[r²SCAN+U] BaCrF5 [#19], (001) face, top layer 2 F, then BaF: m_loc of the uppermost Cr sites = 2.37 Bohr magnetons
[r²SCAN] La4Pt2Bi [Cmcm], (001) surface, ending in half a plane of LaBi over La: surface formation energy = 0.76 J/m^2
[HSE] caesium tetrafluoroborate [#62], Si at the B position: trap level Et − Ev (+/0) = 6.97 eV, trap depth Ec − Et (+/0) = 3.07 eV, trap level Et − Ev (0/-) = 7.59 eV, trap depth Ec − Et (0/-) = 2.45 eV
[HSE] Ba2Zr7O16 [R-3], interstitial Ba (remark: further charges may be stable): trap level Et − Ev (2+/+) = 4.27 eV, trap depth Ec − Et (2+/+) = 1.16 eV
[HSE] wurtzite-stannite Cu2MnGeS4, (120) face, top layer CuS, then MnS and S, from the bulk band edges: VBM depth below vacuum = 5.71 eV
[r²SCAN] Cr4GeS8 [F-43m], (100) surface, ending in 2 S over 2 S and 2 Cr: m_loc of the uppermost Cr sites = 2.53 Bohr magnetons
[HSE] cubic calcium fluoride, La at the Ca position: magnetic moment (q = +1) = 0 Bohr magnetons, magnetic moment (q = 0) = 1 Bohr magnetons
[r²SCAN+rVV10 with HSE06 band edges] tungsten oxytetrabromide [#79], Se at the Br position (remark: further charges may be stable): trap level Et − Ev (3+/+) = 0.46 eV, trap depth Ec − Et (3+/+) = 1.34 eV, trap level Et − Ev (+/0) = 1.14 eV, trap depth Ec − Et (+/0) = 0.66 eV, trap level Et − Ev (0/-) = 1.19 eV, trap depth Ec − Et (0/-) = 0.62 eV
[HSE] Mg0.733Zn0.267SiAs2 [I-42d], random alloy: theoretical E_gap = 1.82 eV
[r²SCAN] bixbyite indium(III) oxide, interstitial W (W(i)) diffusion, q = +4 (remark: In r2SCAN a form with the displaced host atom further from the guest, or the host further rearranged, lies up to 1.2 eV below the lowest compact form; If the spin changes on the way, to 2 unpaired electrons, the barrier in r2SCAN could be as low as 1.58 eV; If the spin changes on the way, to 2 unpaired electrons, the barrier in HSE06 could be as low as 1.50 eV; this method missed its lab check): migration barrier in all three dimensions = 1.94 eV
[r²SCAN] U2PtC2 [#139], (001) face, top layer a half layer of Pt, then U: vacuum work function = 4.08 eV
[r²SCAN] KSbO3-type La3Ir3O11, neutral O vacancy, site 8e at 0.14 0.14 0.14, O-rich: defect formation enthalpy ΔHf = 2.79 eV
[r²SCAN with HSE06 band edges] magnesium tin nitride [#122], Sb at the Sn position: trap level Et − Ev (+/0) = 2.15 eV, trap depth Ec − Et (+/0) = 0.03 eV
[r²SCAN] La5Zn2Sn [#140], (001) face, top layer Sn, then 2 La and, on the other side, top layer 2 La, then LaZn2: avg. surface energy γs = 0.89 J/m^2, average isotropic surface stress (positive = tensile) = 0.7 N/m
[r²SCAN] Sc2MnRh5B2 [#127], (210) face, top layer ScMnRh (out of Sc2MnRh3), then Sc: vacuum work function = 3.91 eV
[r²SCAN with HSE06 band edges] wolframite-type indium niobate, Sn at the In position, in the growth that favours it most: defect formation energy at mid-gap = -0.98 eV